Crystal & Symmetry & Method & Computed energy gap [eV] \\
\hline
intermetallic Au₅ZnGa & Cmcm & DFT-HSE06 & 0.0 \\